{"compound": "wurtzite aluminum nitride", "system": "Mo on the Al site", "method": "HSE06", "transition level above valence band (0/-1) [eV]": 4.34, "transition level below conduction band (0/-1) [eV]": 1.26}
{"compound": "BiMoO4F (2 0 -1)", "space_group": "C2/m", "system": "terminated by O over Bi, from the bulk band edges", "method": "HSE06", "ionization potential [eV]": 7.69}
{"compound": "lanthanum disulfide", "space_group": "Pnma", "system": "P on the S site, 4c site at fractional coordinates (0.39, 0.25, 0.14), growth optimized for forming this defect", "method": "r2SCAN with HSE06 band edges", "remark": "further charges may be stable", "formation energy with Fermi level in mid gap [eV]": 1.35}
{"compound": "strontium zinc oxide", "space_group": "Pnma", "method": "r2SCAN", "nearest neighbours (Zn–O) [Å]": 1.94, "nearest neighbours (Sr–O) [Å]": 2.57}
{"compound": "germanium-I", "system": "pair made of substitutional As and substitutional B", "method": "HSE06", "binding energy (positive if they attract) (As_Ge(+1) + B_Ge(-1) → As_Ge–B_Ge(0)) [eV]": 0.23}
{"compound": "Rb2WO4", "space_group": "C2/m", "system": "(100) surface, ending in Rb over O, from the bulk band edges", "method": "r2SCAN", "ionization potential [eV]": 4.95}
{"compound": "C14H13N5O5", "space_group": "P-1", "system": "Cl on the O site, 2i position, fractional coordinates 0.38, 0.73, 0.93", "method": "r2SCAN+rVV10 with HSE06 band edges", "transition level above valence band (+1/0) [eV]": 0.89, "transition level below conduction band (+1/0) [eV]": 1.68, "transition level above valence band (0/-1) [eV]": 1.76, "transition level below conduction band (0/-1) [eV]": 0.81}
{"compound": "Mn3Nb(PO4)6", "space_group": "R3", "method": "r2SCAN", "nearest neighbours (P–O) [Å]": 1.52, "nearest neighbours (Mn–O) [Å]": 1.85, "nearest neighbours (Nb–O) [Å]": 1.94}
{"compound": "YbFe2Si2", "space_group": "I4/mmm", "system": "neutral Fe vacancy, in the iron-rich limit", "method": "r2SCAN", "defect formation energy [eV]": 1.80}
{"compound": "Al4SbAs3", "space_group": "P-43m", "system": "Mg on the Al site", "method": "r2SCAN+rVV10 with HSE06 band edges", "remark": "further charges may be stable", "transition level above valence band (0/-1) [eV]": 0.13, "transition level below conduction band (0/-1) [eV]": 1.23}
{"compound": "SrNi2V2O8", "space_group": "I41cd", "system": "(100) surface, ending in V over O", "method": "r2SCAN+U", "moment within spheres of topmost atoms (Ni) [μB]": 1.65}
{"compound": "AgCdInS3", "space_group": "Cm", "system": "S vacancy, position 2a, x/a = 0.5, y/b = 0, z/c = 0.25", "method": "HSE06", "remark": "further charges may be stable", "transition level above valence band (+2/0) [eV]": 0.32, "transition level below conduction band (+2/0) [eV]": 0.94}
{"compound": "tantalum tetratelluride (2 1 0)", "space_group": "P4/mcc", "system": "terminated by Te over Te, a half layer of Te and Te", "method": "r2SCAN+rVV10", "surface energy [J/m²]": 0.30}
{"compound": "Ag3PS4", "space_group": "Pmn21", "system": "Cl on S's site, site 4b at 0.22 0.66 0.57", "method": "r2SCAN with HSE06 band edges", "remark": "further charges may be stable", "zero phonon line (hole capture at charge -1) [eV]": 1.25, "relaxation energy (hole capture at charge -1) [eV]": 0.46, "mean phonon energy (hole capture at charge -1) [meV]": 29, "lower bound on the Huang Rhys factor (hole capture at charge -1)": 15.8, "classical barrier to nonradiative capture (hole capture at charge -1) [eV]": 0.34, "emission peak if radiative (hole capture at charge -1) [eV]": 0.79}
{"compound": "La2RuRh3As4 (1 0 0)", "space_group": "P-4m2", "system": "terminated by LaRuRhAs2 over LaRh2As2", "method": "r2SCAN", "work function [eV]": 3.99}
{"compound": "zinc-blende SiGe", "system": "pair made of Sn on the Ge site and a Ge vacancy, alloy in an ordered configuration", "method": "r2SCAN", "remark": "Sn_Ge–v_Ge(-2) can rearrange into a lower defect; Sn_Ge(0) can rearrange into a lower defect; v_Ge(-2) can rearrange into a lower defect", "binding energy (positive if they attract) (Sn_Ge(0) + v_Ge(-2) → Sn_Ge–v_Ge(-2)) [eV]": 0.26}